First-principles data

At the LAK on r2SCAN geometries level, an O atom (bonded to 1 In, 1 Ga and 1 Zn at 1.82 to 2.18 Å) in underdense amorphous InGaZnO4 of density 5.53 g/cm³ (defect-free, quenched sample 8) (remark: such values missed their lab check; a learned potential made the glass) shows a C_Q(¹⁷O) of 4.15 MHz.